Computed values

Compound  Case  Method  Remark  Activation barrier (from the adsorbed state) [eV]  Transition-state energy (relative to the separated reactants) [eV]
H-passivated Si(100)-2×1 with each dimer atom bonded to one H  reaction PH3 → PH2* + H* (opening one of the surface's Si-Si bonds), simulation cell cross-section 1.18 nm²  HSE06-D3(BJ)//r2SCAN+rVV10  r2SCAN+rVV10 missed its lab check on barriers  1.47  1.16
amorphous SiO2 with 4.1 OH per nm²  reaction O-H* + HfCp(NMe2)3 → O-Hf(NMe2)3* + CpH (HfCp(NMe2)3 = (cyclopentadienyl)tris(dimethylamido)hafnium), 1.45 nm² cell  HSE06-D3(BJ)//r2SCAN+rVV10  r2SCAN+rVV10 missed its lab check on barriers; a lower path may exist; one patch of a glass that a learned potential made; the slab has a lower form  1.53  0.16